Computed values

Within RPBE//r2SCAN+rVV10, the reaction O-H* + BCl3 → O-BCl2* + HCl (first ligand exchange) on hydroxylated wurtzite ZnO(0001) bearing 5.6 bridging OH groups per nm² (1.08 nm² cell) (remark: not checked against measurements; other bonds change too; the polar slab has an unscreened field) is found to have a reaction energy with reactants and products at infinite separation of -0.90 eV, a ΔE_rxn from separated reactants to products still adsorbed on the surface of -0.82 eV and an energy of desorption of the volatile reaction product of -0.07 eV.